DFT results

1. (110)-oriented WMoN surface (P2/m, No. 10), 9.9 Å film: r2SCAN mean density of states in a window of roughly ±0.2 eV centred on E$_{F}$ 0.527 states/eV per atom
2. (11$\bar{2}$0)-oriented AlB2-type hafnium diboride surface, 9.4 Å film: PBEsol mean density of states in a window of roughly ±0.2 eV centred on E$_{F}$ 0.477 states/eV per atom